First-principles data

Cu2HgSnSe2S2 (C2) | optB86b-vdW | E_f: -0.28 eV atom⁻¹
edgarbaileyite (Hg6Si2O7), (11-1) surface plane | r2SCAN | specific surface energy: 0.44 J/m^2